Crystal & Theory & Calculated smallest direct gap [eV] \\
\hline
delafossite-type copper tantalum nitride & GLLB-SC & 2.164 \\